{"compound": "rhombohedral CuKNb₂O₆", "space_group": "R32, #155", "method": "PW91", "remark": "doubtful: it includes the strain energy of another functional's geometry", "energy of mixing from CuNbO3 and KNbO3 in the R-3c structure [meV/atom]": 65.23}